Simulation summary

| Crystal | Symmetry | Case | Method | Remark | Result |
|---|---|---|---|---|---|
| monoclinic zirconium(IV) oxide | - | La at the Zr position paired with Y at the Zr position (La<sub>Zr</sub>–Y<sub>Zr</sub>) | HSE06 | shallow levels aren't counted | q<sub>min</sub> (most negative stable charge) -2 e |
| AgCuO<sub>2</sub> | C2/m, No. 12 | Cu vacancy (V<sub>Cu</sub>) | r2SCAN with HSE06 band edges | - | ε(+/-) − E<sub>v</sub> 0.41 eV; E<sub>c</sub> − ε(+/-) 0.48 eV |
| ZrNi<sub>4</sub>In(100) surface | F-43m, No. 216 | a half-occupied layer of Zr termination above 2 Ni | r2SCAN | - | workfunction 3.8 eV |
| α-Zn2V2O7 | C2/c | V vacancy | HSE06 | further charges may be stable | ε(+/0) − E<sub>v</sub> 1.47 eV; donor ionization energy (+/0) 2.56 eV; acceptor ionization energy (0/-) 1.98 eV; E<sub>c</sub> − ε(0/-) 2.06 eV; ε(-/2-) − E<sub>v</sub> 2.91 eV; E<sub>c</sub> − ε(-/2-) 1.12 eV |
| Ba<sub>2</sub>LaSbO<sub>6</sub> | R-3, No. 148 | N at the O position (N<sub>O</sub>) | DD-RSH-CAM | further charges may be stable | ε(3+/2+) − E<sub>v</sub> 1.24 eV; E<sub>c</sub> − ε(3+/2+) 6.00 eV; ε(2+/0) − E<sub>v</sub> 2.68 eV; E<sub>c</sub> − ε(2+/0) 4.56 eV; acceptor ionization energy (0/-) 3.40 eV; E<sub>c</sub> − ε(0/-) 3.84 eV |
| indium gallium zinc oxide | P2/m, No. 10 | N at the O position paired with a Zn antisite on the Ga site (N<sub>O</sub>–Zn<sub>Ga</sub>), an ordered alloy | HSE06 | - | total magnetic moment in charge state -1 1 Bohr magnetons; total magnetic moment in charge state -2 0 Bohr magnetons |
| sillimanite (Al<sub>2</sub>SiO<sub>5</sub>) | - | O self-interstitial (O<sub>i</sub>) | r2SCAN with HSE06 band edges | - | zero-phonon energy for electron capture at a centre of charge -1 3.56 eV; lattice reorganization energy λ (e⁻ capture, initial q = -1) 2.56 eV; mean energy of the phonons coupled to electron capture by a center of charge -1 79 meV; lower bound to the Huang-Rhys S factor for electron capture at a centre in charge state -1 32.3; classical barrier for nonradiative electron capture in the -1 charge state 0.10 eV |
| Mg<sub>4</sub>In<sub>2</sub>N(101) surface | I4<sub>1</sub>/amd, No. 141 | In termination above Mg, In and Mg | r2SCAN | - | surface relaxation Δz of the outer In atoms (relative to the slab center, outward positive) -0.13 Å |
| Y<sub>3</sub>SbO<sub>7</sub>(011) surface | Cmcm, No. 63 | O termination above 2 O | r2SCAN | - | surface formation energy 1.1 J/m2 |
| SrCuScS<sub>3</sub> | Cmcm, No. 63 | N at the S position (N<sub>S</sub>), site 4c at 0 0.93 0.25 | r2SCAN with HSE06 band edges | - | acceptor ionization energy (0/-) 0.03 eV; E<sub>c</sub> − ε(0/-) 1.86 eV |
| Sr<sub>8</sub>Cu<sub>3</sub>In<sub>4</sub>N<sub>5</sub> | Immm, No. 71 | neutral In vacancy (V<sub>In</sub>), site 4g at 0 0.35 0, In-rich | r2SCAN | - | formation energy E<sub>f</sub> 0.6 eV |
| Bi<sub>2</sub>TeS<sub>2</sub> | R3m, No. 160 | S antisite on the Te site (S<sub>Te</sub>), in the growth that favours it most | r2SCAN+rVV10 with HSE06 band edges | - | defect formation energy at mid-gap 0.07 eV |